Computed values

HSE06 on r2SCAN geometries predicts that a Ga atom (neighbours O at 1.80, 1.83 and 1.90 Å; H at 1.64 Å; nearest metal Zn at 3.07 Å; 1.64 Å from the defect) at an O vacancy holding two H (charge +2; as one H on metal and a hydroxyl; the missing O was bonded to 2 Ga and 1 Zn; nearest metals Ga at 1.8 Å, Zn at 1.9 Å, Ga at 2.4 Å, In at 2.8 Å and Zn at 3.6 Å) in amorphous InGaZnO4 (cooled at 270 K/ps) (remark: such values missed their lab check; a learned potential made the glass; includes a lasting rearrangement of the glass) has a ⁷¹Ga quadrupole coupling constant (C_Q) of -17.5 MHz and an EFG asymmetry parameter η of 0.12.
ωB97M-V//ωB97X-D3(BJ) predicts that the gas-phase ion-pair formation e⁻ + InH(OH2) → In(OH2)⁺ + H⁻ + e⁻ (remark: not checked against measurements) has a thermodynamic threshold (T = 0 K) of 6.89 eV.
optB86b-vdW predicts that a 5-layer-thick WS2 film stacked AbA-CaC-AcA-CbC-BcB (stacking sequence read from the bottom up, capital letters denote anions) (remark: not checked against measurements) has an a (constrained to the monolayer lattice constant a_ML) of 3.168 Å, an E_b per interface of 25.25 meV Å⁻², a dipole potential step (upper vacuum relative to lower vacuum) of -0.2 mV and an out-of-plane dipole moment per unit area P_2D (positive upward) of -0.002 pC/m.
r2SCAN+rVV10 predicts that one Pt atom on free-standing monolayer 1T-HfSe2 with one Se vacancy in the upper face (where it lands from above) has a Bader partial charge of platinum of -1.00 e, a Hirshfeld magnetic moment of Pt of 0.00 μ_B, a total spin moment M_tot of 0 μ_B and a d_min(Pt–Hf) of 2.62 Å.
r²SCAN gives an extra Sb atom in organosilicate glass (SiCOH) with CH2 as a quarter of its bridges (charge +3, mean over cells' lowest sites) (remark: this method missed its lab check; the glass is a bond-switching model) a separation of the antimony atom from its closest neighbor of 2.12 Å.
r2SCAN on r2SCAN+rVV10 geometries gives an O atom (in CO; bonded to C) of the adsorbed product of the step Mo(CO)6 → Mo(CO)5* + CO* on bare Cu(111) (coverage 1.14 per nm²) (remark: the product may have lower forms) a ground-state Bader charge of O of -1.06 e, a final-state partial charge on O from Bader analysis, including the charge of the core hole of -0.72 e and a Bader electron gain ΔN of the adsorbate in response to core ionization (overestimates the transferred charge) of 1.02.
scalar-relativistic r2SCAN gives an isolated pair of neutral Mg and W atoms (lowest electronic state found, spin-unrestricted) a ⟨S**2⟩ at r = 0.25 Å of 2.02, a ⟨S**2⟩ at r = 0.3 Å of 2.03, a ⟨S**2⟩ at r = 0.35 Å of 2.02, a ⟨S**2⟩ at r = 0.4 Å of 2.02, a ⟨S**2⟩ at r = 0.45 Å of 2.04 and a ⟨S**2⟩ at r = 0.5 Å of 6.00.
LAK predicts that tetragonal Mo3B2 (space group #127) (relaxed using the r2SCAN functional) has a ⟨v_F⟩ of 6.17 ×10⁵ m/s.